DFT results

compound & space group & theory & remark & result \\
\hline
Ra2CuWO6 & I4/mmm, No. 139 & DFT-HSE06 & - & computed direct gap E_g^dir 3.50 eV; computed SOC-corrected band gap 3.37 eV \\
Pd(NO3)2·2H2O & P21/c, No. 14 & DFT-HSE06 & - & computed direct gap E_g^dir 3.91 eV; computed SOC-corrected band gap 3.85 eV \\
DyErCl6 & C2, No. 5 & r2SCAN+rVV10 & 4f levels left out & computed direct gap E_g^dir 5.23 eV \\
LaGa3(BO3)4 & R32 & DFT-r2SCAN & - & computed direct gap E_g^dir 5.29 eV \\
Cs2U3MoO12 & R-3m, No. 166 & DFT-HSE06 & - & computed direct gap E_g^dir 1.45 eV \\
Cs2KBi & P63/mmc, No. 194 & DFT-HSE06 & - & computed direct gap E_g^dir 0.62 eV; computed SOC-corrected band gap 0.13 eV; computed lowest direct bandgap including spin-orbit interaction 0.13 eV \\
AgNiFeF6 & P-31c, No. 163 & DFT-HSE06 & - & computed direct gap E_g^dir 3.26 eV \\
Ba5Cu2S6 & Pbam & DFT-HSE06 & - & computed direct gap E_g^dir 1.96 eV; computed SOC-corrected band gap 1.96 eV \\
BaPd(PO4)2 & R-3 & DFT-r2SCAN & - & computed direct gap E_g^dir 2.04 eV \\
CaMg2SbN & P4/mmm, No. 123 & DFT-r2SCAN & - & computed direct gap E_g^dir 0.48 eV; computed SOC-corrected band gap 0.31 eV \\
La2SbN & P4/nmm, No. 129 & DFT-HSE06 & - & computed direct gap E_g^dir 0.13 eV; computed SOC-corrected band gap 0.00 eV \\
RbLuO2 & R-3m, No. 166 & DFT-HSE06 & - & computed direct gap E_g^dir 5.16 eV; computed SOC-corrected band gap 4.97 eV; computed lowest direct bandgap including spin-orbit interaction 5.11 eV \\
FrRuF6 & R-3m, No. 166 & DFT-HSE06 & - & computed direct gap E_g^dir 3.93 eV \\
AgInF5 & Immm, No. 71 & DFT-HSE06 & - & computed direct gap E_g^dir 2.67 eV \\
SrAcGaS4 & P21/m, No. 11 & DFT-HSE06 & - & computed direct gap E_g^dir 2.96 eV; computed SOC-corrected band gap 2.69 eV; computed lowest direct bandgap including spin-orbit interaction 2.96 eV \\
LiCeCuP2 & P3m1, No. 156 & DFT-HSE06 & - & computed direct gap E_g^dir 1.46 eV; computed SOC-corrected band gap 1.08 eV \\